* Cr₄RuV₅ in P4/mmm, No. 123: DFT-r2SCAN product of resistivity and electron mean free path along the least favourable axis 16.2 ×10⁻¹⁶ Ω m², transport spin polarisation -26 %
* ordered Ba₀.₅Sr₀.₅PdAs₂ in Amm2, No. 38: DFT-r2SCAN product of resistivity and electron mean free path along the least favourable axis 57.2 ×10⁻¹⁶ Ω m²
* AsGaS₂Y₄ in P2/m, No. 10: DFT-r2SCAN product of resistivity and electron mean free path along the least favourable axis 45.0 ×10⁻¹⁶ Ω m²
* B₂BiHf₃ in P6₃/mmc, No. 194: DFT-r2SCAN product of resistivity and electron mean free path along the least favourable axis 32.3 ×10⁻¹⁶ Ω m²
* GaIrMnNi in I4̄m2, No. 119: DFT-r2SCAN product of resistivity and electron mean free path along the least favourable axis 35.6 ×10⁻¹⁶ Ω m²
* BaGe₂In₆ in P4/mmm, No. 123: DFT-r2SCAN product of resistivity and electron mean free path along the least favourable axis 14.6 ×10⁻¹⁶ Ω m²
* IrRhSi₂Sr₂ in P4̄m2, No. 115: r²SCAN+rVV10 product of resistivity and electron mean free path along the least favourable axis 24.5 ×10⁻¹⁶ Ω m²
* Fe₄ScSi₂ in Pnnm, No. 58: DFT-r2SCAN product of resistivity and electron mean free path along the least favourable axis 42.3 ×10⁻¹⁶ Ω m²
* Au₃FeSc₄ in P4/mmm, No. 123: DFT-r2SCAN product of resistivity and electron mean free path along the least favourable axis 17.3 ×10⁻¹⁶ Ω m², transport spin polarisation 28 %
* Mn₅Ta₄W in P4/mmm, No. 123: DFT-r2SCAN product of resistivity and electron mean free path along the least favourable axis 28.3 ×10⁻¹⁶ Ω m²
* CrRu2 in Cm: DFT-r2SCAN product of resistivity and electron mean free path along the least favourable axis 21.2 ×10⁻¹⁶ Ω m²
* MoCr2Ir5 in Fmm2: DFT-r2SCAN product of resistivity and electron mean free path along the least favourable axis 20.1 ×10⁻¹⁶ Ω m²